Computed values

compound  space group  theory  volume per atom [A^3/atom]
Al1 Ga1 In2 Sb4  Pm  PET-OMAD-S (machine-learned potential)  32